Simulation summary

HSE06 run on V_O–NH complex near the a-SiO2/a-InGaZnO4 interface (model 2), in the amorphous InGaZnO4, 0.5 Å away from interface 1 (remark: one site in one model; the passivant doesn't stay bonded at the defect) finished: net spin moment (charge state +3) = 1 μB, largest Hirshfeld spin of one atom, on N (charge state +3) = 0.64 μB
r2SCAN run on a-In-Zn-O (cation ratio In:Zn = 1:3), O atom (bonded to 1 In and 3 Zn; 3.14 Å from the defect) at an O vacancy holding one H (charge +1; as H on metal; the missing O was bonded to 4 Zn; nearest metals Zn at 1.7 Å, Zn at 2.0 Å, Zn at 2.4 Å, Zn at 2.6 Å and Zn at 3.4 Å) (remark: such values missed their lab check; a learned potential made the glass; includes a lasting rearrangement of the glass) finished: quadrupole coupling C_Q of ¹⁷O = -1.06 MHz, field-gradient asymmetry η = 0.80
harmonic transition-state theory on optB88-vdW//rev-vdW-DF2 run on SiI3N(CH3)2* → N(CH3)2* + SiI3* on TiSi2(021) (C49, Si-term., a < c < b) (remark: the same calculation in rev-vdW-DF2 missed its lab check on barriers; only an estimate, as no saddle converged) finished: log10 of the forward rate constant in s⁻¹ (200 °C) = -0.6, log10 of the forward rate constant in s⁻¹ (300 °C) = 1.8, log10 of the forward rate constant in s⁻¹ (400 °C) = 3.4, log10 of the reaction probability per collision from the gas (300 °C) = -8.8
ωB97M-V//ωB97X-D3(BJ) run on gas-phase electron-impact dissociative ionization MgH(NH2) + e⁻ → NH2⁺ + MgH + 2e⁻ (remark: not checked against measurements) finished: thermochemical threshold energy at 0 K = 14.79 eV